First-principles data

## isolated zirconium in 2-nm-thick HfO2 atop 1.25-nm-thick SiO2
HSE06 trap levels in multiphonon rate equations with Poisson's equation results
log10 threshold voltage drift (mV): -0.874